According to r2SCAN, V3WMn8Al2Si2 (space group P4/mmm) has a modulus of rigidity of 75 GPa and a Young's modulus (Y) of 188 GPa.

According to r²SCAN+rVV10, Ga(OH)F2 (space group P1) has a modulus of rigidity of 57 GPa and a Young's modulus (Y) of 134 GPa.

At the r2SCAN level, HfNi4Si2 (space group P42/mnm) (no spin) shows a modulus of rigidity of 89 GPa and a Young's modulus (Y) of 234 GPa.

According to r2SCAN, BaFe2P2 (space group I4/mmm) has a modulus of rigidity of 46.1 GPa and a Young's modulus (Y) of 111 GPa.

At the r²SCAN+rVV10 level, NaAgSe (space group Fddd) (no spin) shows a modulus of rigidity of 6 GPa and a Young's modulus (Y) of 16 GPa.

According to r2SCAN, Zr3Be4Si2 (space group P-62m) has a modulus of rigidity of 115 GPa and a Young's modulus (Y) of 269 GPa.

At the r2SCAN level, RbB2O3F (space group P-3) shows a modulus of rigidity of 29 GPa and a Young's modulus (Y) of 74 GPa.

According to r2SCAN, GdNi2Ge2 (space group I4/mmm) has a modulus of rigidity of 50.6 GPa and a Young's modulus (Y) of 134 GPa.

At the r²SCAN+U level, K2Co2O5 (space group C2/m) shows a modulus of rigidity of 33 GPa and a Young's modulus (Y) of 84 GPa.

At the r2SCAN level, ScAl(BO3)2 (space group P312) shows a modulus of rigidity of 106 GPa and a Young's modulus (Y) of 269 GPa.

According to r²SCAN+rVV10, K2Te5 (space group C2/m) has a modulus of rigidity of 9 GPa and a Young's modulus (Y) of 23 GPa.

According to PBE, CaGeB3 (space group P2/m) has a modulus of rigidity of 62 GPa and a Young's modulus (Y) of 154 GPa.

According to r2SCAN, Y2MgCu2 (space group P4/mbm) has a modulus of rigidity of 12.6 GPa and a Young's modulus (Y) of 35 GPa.

According to r²SCAN+rVV10, cubic RbGeBr3 (space group Pm-3m) has a modulus of rigidity of 15 GPa and a Young's modulus (Y) of 38 GPa.

At the r²SCAN+rVV10 level, Hg3WO6 (space group P-1) shows a modulus of rigidity of 15 GPa and a Young's modulus (Y) of 40 GPa.

According to r2SCAN, Ca3UN4 (space group I4/mmm) has a modulus of rigidity of 80 GPa and a Young's modulus (Y) of 199 GPa.

At the PBE level, perovskite MgCoH3 shows a modulus of rigidity of 62 GPa and a Young's modulus (Y) of 159 GPa.

At the PBE level, C15 ZrMn2 (space group Fd-3m) (no spin) shows a modulus of rigidity of 29 GPa and a Young's modulus (Y) of 82 GPa.

According to r2SCAN, Li3NbO4 (space group Pmn21) has a modulus of rigidity of 30.5 GPa and a Young's modulus (Y) of 79 GPa.

According to r2SCAN, Ni3Be8B (space group R3m) has a modulus of rigidity of 160 GPa and a Young's modulus (Y) of 368 GPa.

According to r²SCAN+rVV10, Y2CF2 (space group P-3m1) has a modulus of rigidity of 77 GPa and a Young's modulus (Y) of 194 GPa.

According to r²SCAN+rVV10, Sr2ScO3Cl (space group P4/nmm) has a modulus of rigidity of 50 GPa and a Young's modulus (Y) of 126 GPa.

According to r2SCAN, scheelite EuVO4 has a modulus of rigidity of 59 GPa.

According to r2SCAN, ScZrTaB6 (space group P-6m2) has a modulus of rigidity of 248 GPa and a Young's modulus (Y) of 560 GPa.